Computed values

diamond-cubic Ge (space group Fd-3m, no. 227), Al_Ge-Sb_Ge associate, at the measured lattice, charge 0, atom: Ge with 1 Al at 2.43 Å and 3 Ge at 2.44 Å, 2.4 Å from the defect / r²SCAN ΔSCF (remark: such values missed their lab check; one k-point can split like atoms by about 0.3 eV) / change in germanium 2p binding energy from its perfect-crystal value: -0.38 eV / initial-state component of the germanium 2p XPS chemical shift, referenced to the defect-free host: -0.37 eV / screening contribution to the Ge 2p binding-energy shift with respect to the pristine crystal: -0.01 eV